DFT results

compound & case & method & remark & absolute IR intensity A per cell (E-field perpendicular to the surface) [km/mol] \\
\hline
α-cristobalite SiO$_2$(101) with a single-silanol density of 4.9 nm⁻² & band of the bend of CH bonded to two C and Hf (mixed with the C-C stretch of CH bonded to two C and Hf; umbrella of CH3 bonded to N; the highest in wavenumber of 6 such; 3 modes per cell) at the reacting site before the step O-Hf(C5H5)(NMe2)(OH)* + H2O → O-Hf(C5H5)(OH)2* + HNMe2 (earlier: HfCp(NMe2)3 binds at O-H and loses NMe2 as HNMe2, then H2O replaces the grafted group's NMe2 with OH, releasing HNMe2), cell area 1.6 nm² & rev-vdW-DF2 & not checked against measurements & 3.6 \\